DFT results

[r2SCAN with HSE06 band edges] AlGa3P4 (P-43m, no. 215), substitutional Re impurity at the Al site (Re_Al), ordered phase of the alloy (remark: such peaks were too low in GaN): PL band maximum ħω_max for radiative capture of a CBM electron in charge state +1 = 1.63 eV
[r2SCAN with HSE06 band edges] rhombohedral LaAlO3 (R-3c), Pb on Al's site (remark: such peaks were too low in GaN; this method missed its lab check on levels): free-to-bound emission peak (radiative hole capture, initial q = -1) = 2.37 eV